Calculated properties

orthorhombic Ir2Si3Ti3 (space group Cmcm, orthorhombic), neutral Vac_Si (next to 2 Ir and 7 Ti), relative to the pure elements, supercell of 48 atoms; PET-OMat-S (machine-learned potential); defect formation enthalpy ΔH_f 3.79 eV
TaCuAl2 (space group P4/mmm), neutral Al vacancy, 32-atom cell, from the pure elements; PET-OMAD-S (machine-learned potential); defect formation enthalpy ΔH_f 2.23 eV
monoclinic Bi3Ge4InTe10 (space group Pm, monoclinic), neutral Vac_Ge (site 3 of 4), relative to the pure elements, supercell of 36 atoms; DFT-LDA; defect formation enthalpy ΔH_f 1.08 eV
monoclinic Mo3STe7W (space group Cm, monoclinic), neutral Vac_Te (site 3 of 7), relative to the pure elements, supercell of 24 atoms; rVV10; defect formation enthalpy ΔH_f 2.85 eV
La8SnSb3Te4 (space group R-3m), neutral Sb-on-Te antisite (site 1 of 2), 32-atom cell, from the pure elements; DFT (PBEsol); defect formation enthalpy ΔH_f 0.71 eV
trigonal Cu8ScSn3 (space group P3m1, trigonal), neutral Vac_Sn (next to 12 Cu and 4 Sn), relative to the pure elements, supercell of 36 atoms; PET-MAD-S 1.6 (machine-learned potential); defect formation enthalpy ΔH_f -0.09 eV
rhombohedral I6LaRbTl2 (space group R3, rhombohedral), neutral La_Tl (site 1 of 2), relative to the pure elements, supercell of 30 atoms; HSE06 hybrid DFT (remark: doubtful: it includes the strain energy of another functional's geometry); defect formation enthalpy ΔH_f -0.18 eV
monoclinic N6NbTi3Zr2 (space group Pm, monoclinic), neutral Zr_Ti (site 2 of 3), relative to the pure elements, supercell of 24 atoms; HSE06 hybrid DFT (remark: doubtful: it includes the strain energy of another functional's geometry); defect formation enthalpy ΔH_f -0.06 eV
tetragonal AlCu4La2Sn3 (space group P-4m2, tetragonal), neutral Vac_Cu (site 2 of 3), relative to the pure elements, supercell of 30 atoms; r²SCAN+SOC; defect formation enthalpy ΔH_f 0.69 eV
Ge5Si (space group C2), neutral Ge vacancy (site 2 of 6), 48-atom cell, Si-rich; HSE06 hybrid DFT (remark: doubtful: it includes the strain energy of another functional's geometry); defect formation enthalpy ΔH_f 3.23 eV
HfZrPd2Cu2Al2 (space group P-4m2), neutral Al-on-Cu antisite, 32-atom cell, from the pure elements; DFT (PBEsol); defect formation enthalpy ΔH_f -0.04 eV
tetragonal In5Pt (space group I4/mcm, tetragonal), neutral Vac_In (10-fold site), 24-atom supercell, Pt-rich conditions; DFT (PBEsol) (remark: doubtful); defect formation enthalpy ΔH_f 0.15 eV
cubic Ca3NTl (space group Pm-3m, cubic), neutral Vac_N, relative to the pure elements, supercell of 40 atoms; DFT-LDA (remark: doubtful: it includes the strain energy of another functional's geometry); defect formation enthalpy ΔH_f 1.74 eV
cubic CrMnNb2 (space group Fm-3m, cubic), neutral Vac_Mn, relative to the pure elements, supercell of 32 atoms; r2SCAN meta-GGA (remark: doubtful); defect formation enthalpy ΔH_f 2.17 eV
monoclinic AlGa2InS6 (space group C2/c, monoclinic), neutral In_i, relative to the pure elements, supercell of 40 atoms; r2SCAN meta-GGA; defect formation enthalpy ΔH_f 2.48 eV
Mo6PtGa (space group Pm-3), neutral Mo vacancy, 32-atom cell, from the pure elements; AM05 (remark: doubtful: it includes the strain energy of another functional's geometry); defect formation enthalpy ΔH_f 3.26 eV
orthorhombic ordered Sn0.375Ge0.25Si0.375 (space group Pmm2, orthorhombic), neutral Cu_i, relative to the pure elements, supercell of 32 atoms; HSE06 hybrid DFT (remark: doubtful: it includes the strain energy of another functional's geometry); defect formation enthalpy ΔH_f 1.46 eV
tetragonal CaCu2Zr (space group P4/mmm, tetragonal), neutral Cu_Zr, relative to the pure elements, supercell of 32 atoms; DFT-LDA (remark: doubtful: it includes the strain energy of another functional's geometry); defect formation enthalpy ΔH_f 1.32 eV
SrAg6Zn6 (space group C2/m), neutral Ag vacancy (site 1 of 3), 26-atom cell, from the pure elements; HSE06 hybrid DFT (remark: doubtful: it includes the strain energy of another functional's geometry); defect formation enthalpy ΔH_f 0.77 eV
trigonal CoSi2Zr6 (space group P31m, trigonal), neutral Vac_Si, relative to the pure elements, supercell of 27 atoms; HSE06 hybrid DFT (remark: doubtful: it includes the strain energy of another functional's geometry); defect formation enthalpy ΔH_f 3.80 eV
orthorhombic ordered Sn0.6Si0.4 (space group Imma, orthorhombic), neutral Sn_Si (site 1 of 2), 30-atom supercell, Sn-rich conditions; HSE06 hybrid DFT (remark: doubtful: it includes the strain energy of another functional's geometry); defect formation enthalpy ΔH_f 0.08 eV
trigonal Mo3Nb2W4 (space group P-3m1, trigonal), neutral W_Mo (next to 8 W), relative to the pure elements, supercell of 36 atoms; r2SCAN meta-GGA; defect formation enthalpy ΔH_f -0.07 eV
Ti5Sn4 (space group P63/mcm), neutral Sn vacancy (9-fold site), 36-atom cell, Ti-rich; r2SCAN meta-GGA; defect formation enthalpy ΔH_f 2.77 eV
Ta2VO6 (space group P-31m), neutral O vacancy, 27-atom cell, from the pure elements; r2SCAN meta-GGA; defect formation enthalpy ΔH_f 6.51 eV
hexagonal CNNb2 (space group P-6m2, hexagonal), neutral C_N, relative to the pure elements, supercell of 32 atoms; DFT (PBEsol); defect formation enthalpy ΔH_f 1.67 eV
monoclinic Cu7Ni (space group P2/m, monoclinic), neutral Vac_Cu (site 3 of 5), 32-atom supercell, Ni-rich conditions; SevenNet-0 (machine-learned potential); defect formation enthalpy ΔH_f 1.04 eV
Ta4AlGe (space group I422), neutral Ta vacancy, 24-atom cell, from the pure elements; r²SCAN+SOC (remark: doubtful: it includes the strain energy of another functional's geometry); defect formation enthalpy ΔH_f 2.93 eV
hexagonal Al6CaPd4 (space group P-6m2, hexagonal), neutral Al_i, relative to the pure elements, supercell of 33 atoms; SevenNet-0 (machine-learned potential); defect formation enthalpy ΔH_f 1.03 eV
orthorhombic Ge2La5Sn (space group Fmmm, orthorhombic), neutral Vac_Ge, relative to the pure elements, supercell of 32 atoms; r2SCAN meta-GGA; defect formation enthalpy ΔH_f 2.81 eV
cubic MgPtRhSc (space group F-43m, cubic), neutral Vac_Pt, relative to the pure elements, supercell of 32 atoms; r2SCAN meta-GGA; defect formation enthalpy ΔH_f 2.72 eV
cubic ordered Hf0.5Zr0.5Ta2 (space group F-43m, cubic), neutral Hf_Ta, relative to the pure elements, supercell of 24 atoms; HSE06 hybrid DFT (remark: doubtful: it includes the strain energy of another functional's geometry); defect formation enthalpy ΔH_f 0.64 eV
Sc6IrAg5 (space group Immm), neutral Ir-on-Sc antisite (next to 6 Ag, 2 Ir and 6 Sc), 24-atom cell, from the pure elements; PET-MAD-S 1.6 (machine-learned potential); defect formation enthalpy ΔH_f -0.65 eV